Calculated properties

PBE0-D3(BJ) run on gaseous MoI finished: electric dipole moment = 4.84 D, HOMO eigenvalue = -6.05 eV, computed E_LUMO − E_HOMO = 3.24 eV, ZPE correction to the electronic energy = 1.3 kJ mol⁻¹, standard entropy S° at 298 K = 278 J/(mol K), strongest IR band position (harmonic) = 214 cm⁻¹
ωB97X-D3(BJ) run on gaseous Al(OSi(CH3)(OSiH3)2)(CH3CH(CH3)O)(CH3) finished: dipole moment μ = 2.47 D
ωB97M-V without VV10//ωB97X-D3(BJ) run on gaseous Mo(CO)4(NH3), name: amminetetracarbonylmolybdenum finished: μ = 7.86 D
scalar-relativistic r2SCAN run on isolated neutral N–Ca atom pair, most stable electronic state found, plus sign indicates excess positive charge on the Ca side finished: dipole at 0.1 Å internuclear separation = 2.45 D, dipole at 0.125 Å internuclear separation = 2.07 D, dipole at 0.15 Å internuclear separation = 1.74 D, dipole at 0.2 Å internuclear separation = 1.29 D, dipole at 0.25 Å internuclear separation = 0.98 D, dipole at 0.3 Å internuclear separation = 3.01 D
scalar-relativistic r2SCAN run on isolated neutral He–Re atom pair, most stable electronic state found, plus sign indicates excess positive charge on the Re side finished: dipole at 2.4 Å internuclear separation = -1.04 D, dipole at 2.6 Å internuclear separation = -0.80 D, dipole at 2.8 Å internuclear separation = -0.60 D, dipole at 3 Å internuclear separation = -0.43 D, dipole at 3.25 Å internuclear separation = -0.28 D
ωB97M-V without VV10//ωB97X-D3(BJ) run on gaseous MoF4, name: molybdenum tetrafluoride finished: μ = 0.02 D
ωB97M-V without VV10//ωB97X-D3(BJ) run on gaseous Rh(acac), name: (acetylacetonato)rhodium (remark: a ground state's spin is unsure; spin-contaminated) finished: μ = 0.72 D
scalar-relativistic r2SCAN run on an isolated pair of neutral Be and Na atoms, lowest electronic state found, positive if the Na end is positive finished: dipole at 1.2 Å internuclear separation = 4.05 D, dipole at 1.3 Å internuclear separation = 4.10 D, dipole at 1.4 Å internuclear separation = 4.13 D, dipole at 1.5 Å internuclear separation = 4.17 D, dipole at 1.6 Å internuclear separation = 4.21 D, dipole at 1.8 Å internuclear separation = 4.35 D
ωB97M-V without VV10//ωB97X-D3(BJ) run on gaseous Zn(acac), name: (acetylacetonato)zinc finished: μ = 2.64 D
scalar-relativistic r2SCAN run on isolated neutral Sc–Zn atom pair, most stable electronic state found, plus sign indicates excess positive charge on the Zn side finished: dipole at 0.5 Å internuclear separation = -3.42 D, dipole at 0.6 Å internuclear separation = -3.38 D, dipole at 0.7 Å internuclear separation = -4.20 D, dipole at 0.8 Å internuclear separation = -4.88 D, dipole at 0.9 Å internuclear separation = -5.46 D, dipole at 1 Å internuclear separation = -5.87 D
ωB97M-V without VV10//ωB97X-D3(BJ) run on gaseous Si(NH2)2, name: diamidosilicon finished: μ = 2.02 D
scalar-relativistic r2SCAN run on isolated neutral Si–Tl atom pair, most stable electronic state found, plus sign indicates excess positive charge on the Tl side finished: dipole at 0.25 Å internuclear separation = 0.23 D, dipole at 0.3 Å internuclear separation = 1.23 D, dipole at 0.35 Å internuclear separation = 2.72 D, dipole at 0.4 Å internuclear separation = 3.59 D, dipole at 0.45 Å internuclear separation = 3.73 D, dipole at 0.5 Å internuclear separation = 2.53 D